orthorhombic CsKCaBrI$_3$ in Imm2 by DFT-HSE06 -> calculated density 3.397 g/cm^3, average nearest-neighbor distance ⟨d$_{NN}$⟩ 3.190 Å, cell parameter a 5.667 Å, cell length b 6.138 Å, c 18.91 Å, average distance from the K site to its 9 nearest neighbors 4.022 Å
tetragonal TiCu$_2$Co$_2$ in I4/mmm by DFT-PBEsol -> net magnetization 0.5 Bohr magnetons per atom
trigonal Ru$_2$NiAl$_3$ in P$\bar{3}$m1 by WC -> V/N 13 Å^3/atom
Ca3ZnO in Pm-3m by DFT-PBEsol -> softest optical mode frequency at q = 0 (negative if unstable) 102.5 cm^-1
Zn3S2Te in Imm2 by DFT-r2SCAN -> softest optical mode frequency at q = 0 (negative if unstable) 67.89 cm^-1, average κ$_L$ at 300 K 16.29 W/mK, orientation-averaged phonon thermal conductivity at 300 K for isotopically pure material 17.53 W/mK
tetragonal Ga$_2$AlP$_3$ in I$\bar{4}$m2, at 4.5 GPa by DFT-r2SCAN -> softest optical mode frequency at q = 0 (negative if unstable) 102.9 cm^-1, average κ$_L$ at 300 K 58.30 W/mK, κ$_{ph}$(300 K) perpendicular to the c axis 62.15 W/mK, orientation-averaged phonon thermal conductivity at 300 K for isotopically pure material 60.13 W/mK
Ca4Cu3AuGa2 in Cm, +2% biaxial strain in the (001) plane by DFT-PBEsol -> D(E) averaged from about 0.2 eV below to about 0.2 eV above E$_F$ 0.534 states/eV per atom, strain energy per atom 5.902 meV atom⁻¹, mean biaxial stress (tension positive) 2.160 GPa
monoclinic ordered Sc$_2$As$_{0.5}$Sb$_{0.5}$Bi in P2/m by PET-MAD-S 1.6 (machine-learned potential) (remark: without LO-TO splitting) -> highest Γ-point phonon frequency 235 cm^-1
orthorhombic HfNbC$_2$ in Pmmn by DFT-PBEsol -> heat of formation -0.8 eV/atom
trigonal ordered Na$_{0.5}$K$_{0.5}$Se$_{0.5}$S$_{0.5}$ in P3m1 by DFT-PBEsol (remark: doubtful: the cell is unstable against strain in DFT) -> C11 36.38 GPa, C12 30.49 GPa, C13 -0.90 GPa, C33 57.29 GPa
marcasite-type ruthenium diarsenide, +3% uniaxial strain along [001], other dimensions held by DFT-PBEsol -> strain energy per atom 11.72 meV atom⁻¹, uniaxial stress σ (positive in tension) 7.398 GPa
tetragonal WPd$_3$ in I4/mmm by MN15-L -> D(E) averaged from about 0.2 eV below to about 0.2 eV above E$_F$ 0.643 states/eV per atom, average electron speed at the Fermi level 4.124 10⁵ m/s
Ta4Se3S5 in Cm by rVV10 -> V/N 21 Å^3/atom
tetragonal AlB$_2$N$_3$ in I$\bar{4}$m2 by PBEsol on HSE06 bands+SOC -> directionally averaged electron mobility at 300 K 578.5 cm2/V·s, basal-plane component of the electron mobility tensor at 300 K 535.3 cm2/V·s, electron mobility (∥ c, 300 K) 664.7 cm2/V·s, directionally averaged hole mobility at 300 K 88.21 cm2/V·s, hole mobility in the ab plane at 300 K 95.24 cm2/V·s, hole drift mobility μ$_p$ (∥ c, T = 300 K) 74.17 cm2/V·s
monoclinic LuBrI$_2$ in P2$_1$/m, -0.75% biaxial strain in the (010) plane by r2SCAN0 -> calculated smallest direct gap 4.499 eV
hexagonal TiVS$_2$Te$_2$ in P$\bar{6}$m2 by r2SCAN+rVV10 -> softest optical mode frequency at q = 0 (negative if unstable) 27.48 cm^-1